First-principles data

According to ωB97X-D3(BJ), the transition state of the gas-phase protolysis Pt(CH3)2(NH2)Cp + NH3 → Pt(CH3)(NH2)2Cp + CH4 (reaction path with 2S+1 = 1) has a forming H–C bond length of 1.35 Å and a H–C Mayer bond order (forming bond) of 0.53.
According to ωB97X-D3(BJ), the reactant complex of the gas-phase protolysis Pt(CH3)2(cod) + (CH3)2NNH2 → Pt(CH3N(CH3)NH)(CH3)(cod) + CH4 (singlet; cod: 1,5-cyclooctadiene) has a distance between the H and C atoms that become bonded in the reaction of 2.95 Å and a bond order (Mayer) of the H–C bond formed on going from reactants to products of 0.00.
According to ωB97X-D3(BJ), the transition state of the gas-phase protolysis NbCp(CO)4 + HCl → NbCl(CO)4 + CpH (singlet path) has a forming H–C bond length of 1.22 Å and a H–C Mayer bond order (forming bond) of 0.63.
At the ωB97X-D3(BJ) level, the reactant complex of the gas-phase protolysis Pt(CH3)(cod)(OH) + H2O → Pt(cod)(OH)2 + CH4 (singlet; cod: 1,5-cyclooctadiene) shows a distance between the H and C atoms that become bonded in the reaction of 4.47 Å and a bond order (Mayer) of the H–C bond formed on going from reactants to products of 0.00.
At the ωB97X-D3(BJ) level, the transition state of the gas-phase protolysis Pt(CH3)3Cp + N2H4 → Pt(NH2NH)(CH3)3 + CpH (reaction path with 2S+1 = 1) shows a forming H–C bond length of 1.32 Å and a H–C Mayer bond order (forming bond) of 0.58.
According to ωB97X-D3(BJ), the Al(CH<sub>3</sub>)ClI + HI → AlClI<sub>2</sub> + CH<sub>4</sub> protolysis transition state in the gas phase (reaction path with 2S+1 = 1) has a forming H–C bond length of 1.67 Å and a H–C Mayer bond order (forming bond) of 0.18.
At the ωB97X-D3(BJ) level, the transition state of the gas-phase protolysis Ti(CH3)2Cp2 + HI → Ti(CH3)2CpI + CpH (singlet path, step 1 of 2) shows a distance between the H and C atoms that become bonded in the reaction of 1.26 Å and a bond order (Mayer) of the H–C bond formed on going from reactants to products of 0.52.
At the ωB97X-D3(BJ) level, the pre-reaction complex of the gas-phase protolysis SiCl(CH<sub>3</sub>)<sub>2</sub>(OH) + H<sub>2</sub>O → SiCl(CH<sub>3</sub>)(OH)<sub>2</sub> + CH<sub>4</sub> (total electron spin 0) shows a distance between the H and C atoms that become bonded in the reaction of 3.78 Å and a bond order (Mayer) of the H–C bond formed on going from reactants to products of 0.00.